transition-state theory on rev-vdW-DF2//r2SCAN+rVV10 run on clean Cu(111), reaction [C2H3O2]* + Ru(chd)(CO)3 → [C2H3O2]Ru(chd)(CO)2* + CO (Ru(chd)(CO)3 = tricarbonyl(1,3-cyclohexadiene)ruthenium) at a full inhibitor layer of acetic acid (bound by AcOH → C2H3O2* + ½ H2; 6.7 per nm²), less one molecule per cell,, surface cell area 1.48 nm², p = 10 Pa (remark: not checked against measurements; an unconfirmed saddle; with estimated vibrations) finished: Arrhenius activation energy at 250 °C, relative to the adsorbed state = 2.00 eV, log10 of the rate constant from the adsorbed state in s⁻¹ at 250 °C = -6.8, log10(k_rev/s⁻¹) at 250 °C = 8.8, log10 of the reactive sticking coefficient at 250 °C = -20.7
transition-state theory on r2SCAN+rVV10 run on clean TiN (100) facet, reaction SiMe2(nOct)(NMe2) → C12H28NSi* + H* (by C-H scission, on the surface's metal atoms; SiMe2(nOct)(NMe2) = (dimethylamino)dimethyl(octyl)silane), surface cell area 1.78 nm², p = 10 Pa (remark: this method missed its lab check on sticking probabilities; crowded by its periodic images; with estimated vibrations) finished: Arrhenius activation energy at 250 °C, relative to the adsorbed state = 1.65 eV, log10(A / s⁻¹) for the reaction from the adsorbed state at 250 °C = 12.9, log10 of the rate constant from the adsorbed state in s⁻¹ at 250 °C = -3.0, log10(k_rev/s⁻¹) at 250 °C = 1.4, log10 of the reactive sticking coefficient at 250 °C = -7.0
transition-state theory on rev-vdW-DF2//r2SCAN+rVV10 run on amorphous SiO₂ surface with an OH density of 4.1 nm⁻², reaction O-[C10H23Si]* + Ru(EtCp)2 → O-Ru(EtCp)* + [C10H23Si]EtCp (Ru(EtCp)2 = bis(ethylcyclopentadienyl)ruthenium) at a full inhibitor layer of (dimethylamino)dimethyl(octyl)silane (bound by SiMe2(nOct)(NMe2) + H* → SiC10H23* + C2H7N; 2.8 per nm²), surface cell area 1.45 nm², p = 10 Pa (remark: not checked against measurements; a structure isn't fully relaxed; from a constrained structure, not a true saddle; one patch of a glass that a learned potential made; the slab has a lower form; with estimated vibrations) finished: Arrhenius activation energy at 250 °C, relative to the adsorbed state = 5.62 eV, log10 of the rate constant from the adsorbed state in s⁻¹ at 250 °C = -43.0, log10 of the reactive sticking coefficient at 250 °C = -52.3
transition-state theory on r2SCAN+rVV10 run on clean W(110), reaction Mo(NMe2)4 → C8H23MoN4* + H* (by C-H scission; Mo(NMe2)4 = tetrakis(dimethylamido)molybdenum) at a full inhibitor layer of butanethiol (bound by BuSH → C4H9S* + ½ H2; 6.1 per nm²), less one molecule per cell,, surface cell area 1.48 nm², p = 10 Pa (remark: not checked against measurements; from a constrained structure, not a true saddle; the reference layer relaxed to a lower form; with estimated vibrations) finished: Arrhenius activation energy at 250 °C, relative to the adsorbed state = 3.95 eV, log10(A / s⁻¹) for the reaction from the adsorbed state at 250 °C = 8.6, log10 of the rate constant from the adsorbed state in s⁻¹ at 250 °C = -29.4, log10 of the reactive sticking coefficient at 250 °C = -43.6
transition-state theory on optB88-vdW//r2SCAN+rVV10 run on amorphous HfO₂ surface with an OH density of 6.7 nm⁻², reaction O-H* + Y(MeCp)3 → O-Y(MeCp)2* + MeCpH (Y(MeCp)3 = tris(methylcyclopentadienyl)yttrium) at a full inhibitor layer of aniline (bound by aniline + OH* → C6H6N* + H2O; 4.2 per nm²), surface cell area 1.19 nm², p = 10 Pa (remark: not checked against measurements; a surface atom is drawn up, over an unknown barrier; from a constrained structure, not a true saddle; one patch of a glass that a learned potential made; with estimated vibrations) finished: Arrhenius activation energy at 250 °C, relative to the adsorbed state = 3.06 eV, log10 of the rate constant from the adsorbed state in s⁻¹ at 250 °C = -18.4, log10 of the reactive sticking coefficient at 250 °C = -27.1
transition-state theory on ωB97M-V//r2SCAN+rVV10 run on amorphous Al₂O₃ surface with an OH density of 7.2 nm⁻², reaction C11H19O2* + H2 → Hthd + H* at a full inhibitor layer of 2,2,6,6-tetramethyl-3,5-heptanedione (enol) (bound by Hthd + OH* → C11H19O2* + H2O; 1.8 per nm²), surface cell area 1.11 nm², p = 10 Pa (remark: r2SCAN+rVV10 missed its lab check on layers' densities and losses; a higher saddle may lie on the way; crowded by its periodic images; one patch of a glass that a learned potential made; the slab has a lower form) finished: Arrhenius activation energy at 250 °C, relative to the adsorbed state = 2.09 eV, log10 of the rate constant from the adsorbed state in s⁻¹ at 250 °C = -9.2, log10(k_rev/s⁻¹) at 250 °C = 12.5, log10 of the reactive sticking coefficient at 250 °C = -23.0
transition-state theory on r2SCAN+rVV10 run on clean Ru(0001), reaction HfCp2Me2 → C12H15Hf* + H* (by C-H scission; HfCp2Me2 = bis(cyclopentadienyl)dimethylhafnium) at a full inhibitor layer of (dimethylamino)trimethylsilane (bound by SiMe3(NMe2) → SiC5H14N* + ½ H2; 1.9 per nm²), less one molecule per cell,, surface cell area 1.57 nm², p = 10 Pa (remark: not checked against measurements; an unconfirmed saddle; the inhibitors move aside, over an unknown barrier; with estimated vibrations) finished: Arrhenius activation energy at 250 °C, relative to the adsorbed state = 0.35 eV, log10(A / s⁻¹) for the reaction from the adsorbed state at 250 °C = 13.1, log10 of the rate constant from the adsorbed state in s⁻¹ at 250 °C = 9.8, log10 of the reactive sticking coefficient at 250 °C = 0.0
transition-state theory on ωB97M-V//r2SCAN+rVV10 run on a-Si₃N₄ slab terminated by NH₂ (4.3 nm⁻²) and NH (4.3 nm⁻²), reaction N-H* + Ru(tmm)(CO)3 → N-Ru(CO)3(tmm·H)* (Ru(tmm)(CO)3 = tricarbonyl(trimethylenemethane)ruthenium) at a full inhibitor layer of pinacolborane (bound by HBpin + H* → BC6H12O2* + H2; 1.7 per nm²), less one molecule per cell,, surface cell area 1.16 nm², p = 10 Pa (remark: not checked against measurements; its edge-sharing tetrahedra may be unusually reactive; one patch of a glass that a learned potential made; the slab has a lower form; with estimated vibrations) finished: Arrhenius activation energy at 250 °C, relative to the adsorbed state = 1.37 eV, log10 of the rate constant from the adsorbed state in s⁻¹ at 250 °C = -0.1, log10(k_rev/s⁻¹) at 250 °C = 5.5, log10 of the forward rate per site in s⁻¹ at 250 °C, ignoring the reverse reaction = -5.9
transition-state theory on r2SCAN+rVV10 run on Si(100)-(2×1), with one H on each dimer atom, carrying the product of Mo(PhEt)2 → Mo(PhEt)* + PhEt (with further changes of bonds), reaction MoH2(PhEt)* + H2 → MoH3(PhEt·H)*, surface cell area 1.18 nm², p = 10 Pa (remark: not checked against measurements; a lower path may exist; the precursor's own reaction is doubtful) finished: Arrhenius activation energy at 250 °C, relative to the adsorbed state = 1.48 eV, log10(A / s⁻¹) for the reaction from the adsorbed state at 250 °C = 10.5, log10 of the rate constant from the adsorbed state in s⁻¹ at 250 °C = -3.7, log10(k_rev/s⁻¹) at 250 °C = 3.7, log10 of the forward rate per site in s⁻¹ at 250 °C, ignoring the reverse reaction = -12.0
transition-state theory on rev-vdW-DF2//r2SCAN+rVV10 run on amorphous MoO3 with 4.1 OH per nm² (a model of molybdenum's native oxide), reaction [C2H5O]* + HfCl4 → Cl* + [C2H5O]HfCl3 at a full inhibitor layer of ethanol (bound by EtOH + OH* → C2H5O* + H2O; 3.4 per nm²), 1.46 nm² cell, gas at 10 Pa (remark: not checked against measurements; from a constrained structure, not a true saddle; one patch of a glass that a learned potential made; with estimated vibrations) finished: Arrhenius activation energy at 250 °C, relative to the adsorbed state = 1.04 eV, log10 of the rate constant from the adsorbed state in s⁻¹ at 250 °C = 3.1, log10(k_rev/s⁻¹) at 250 °C = 9.8, log10 of the reactive sticking coefficient at 250 °C = -1.0
transition-state theory on r2SCAN+rVV10 run on W native oxide, modeled as a-WO₃ with 4.1 OH/nm², reaction C5H13O3Si* + H2 → C5H14O3Si + H* at a full inhibitor layer of trimethoxy(propyl)silane (bound by Si(nPr)(OMe)3 + H* → SiC5H13O2* + CH4O; 2.0 per nm²), surface cell area 1.46 nm², p = 10 Pa (remark: this method missed its lab check on layers' densities and losses; one patch of a glass that a learned potential made; the adsorbed and transition states count from slightly different forms of the surface; the reference surface relaxed to a lower form) finished: Arrhenius activation energy at 250 °C, relative to the adsorbed state = 2.07 eV, log10(A / s⁻¹) for the reaction from the adsorbed state at 250 °C = 10.0, log10 of the rate constant from the adsorbed state in s⁻¹ at 250 °C = -9.9